DFT results

compound  case  theory  result
Hf<sub>0.5</sub>Zr<sub>0.5</sub>O<sub>2</sub> in the tetragonal P42/nmc phase  Hf<sub>16</sub>Zr<sub>16</sub>O<sub>64</sub> SQS supercell, one configuration, matched to the polar phase's (111) plane at +1% biaxial strain, own lowest-energy orientation  r2SCAN+rVV10  Q<sub>Bader</sub>(Hf), mean 2.74 e; Q<sub>Bader</sub>(Zr), mean 2.70 e; Q<sub>Bader</sub>(O), mean -1.36 e
monoclinic P21/c HfO<sub>2</sub>  pinned to the (111) surface mesh of the polar phase at +2% biaxial strain, own lowest-energy film orientation  r2SCAN+rVV10  Q<sub>Bader</sub>(Hf), mean 2.72 e; Q<sub>Bader</sub>(O), mean -1.36 e